[DFT (PBEsol)] KNbF6 in P42/mcm, tin atom occupying a niobium lattice site (Sn_Nb), 1 in every 4 substituted: net spin moment of the cell = 0.998 μB, largest spin moment on one atom = 0.118 μB
[DFT (PBE)] Sn2Si6C7Ge in P3m1, V substituting for Sn (site 1 of 2), 16.7% V (remark: doubtful): net spin moment of the cell = 0.000 μB, largest spin moment on one atom = 0.000 μB, spin polarisation near the Fermi level = 28.84 %